Computed values

Hf5CN4 (R-3m), dilute Sn solute / r2SCAN / solution energy of Sn: 4.21 eV / E_sol(Sn) at the solubility limit: 4.21 eV / relaxation volume of the Sn solute: 2.2 Å³
Ti6CoAs2 (P-62m) / r2SCAN / highest magnetic moment on any atom: 0.38 Bohr magnetons / magnetization: 0.00 T / unsigned degree of spin polarisation at E_F: 0.00 % / energy of the lowest non-ferromagnetic order relative to the ferromagnetic state: -4 meV per magnetic atom
SmCrO4Cl (No. 12) / r2SCAN+rVV10 / formation enthalpy: -2.58 eV per atom
Mg2Al2Te2S3 (No. 164) / r2SCAN+rVV10 / D_calc: 3.50 g/cm3 / energy above the lowest-energy combination of other phases: 36 meV per atom / crystal binding energy relative to isolated atoms: 3.97 eV per atom
Nb4AlC3 (No. 194) / r2SCAN / γ (most stable face and termination, C-rich limit): 2.11 J m-2 / work function Φ for the most stable facet and termination at the C-rich limit: 3.88 eV
NbSi (Cmcm), dilute Sn solute / r2SCAN / solution energy of Sn: 1.99 eV / E_sol(Sn) at the solubility limit: 1.99 eV / relaxation volume of the Sn solute: 10.9 Å³
ordered CdSe0.2S0.8 (No. 36) / r2SCAN+rVV10 / shear modulus: 15 GPa / Young's modulus E: 43 GPa
ordered CdTe0.8Se0.2 (No. 156) / r2SCAN+rVV10 / formation energy E_f of the most favorable swap defect between two different elements: 3.57 eV